DFT results

Task: estimate the SOGGA result for Pb$_{5}$SnS$_{2}$Se$_{4}$ (C2/m).
Answer: average volume per atom 26.7 Å³/atom

Q: What does PET-OMat-S (machine-learned potential) give for Hf3NiN (Cmcm)?
A: The G$_{VRH}$ is 80.06 GPa, the Hill-averaged Young's modulus is 206.7 GPa, the Poisson's ratio ν$_{H}$ in the Hill approximation is 0.291, the polycrystalline longitudinal sound velocity is 4.593 km s⁻¹, the transverse wave speed c$_{T}$ in a polycrystalline solid is 2.494 km s⁻¹ and the elastic Debye temperature θ$_{D}$ is 330.9 K.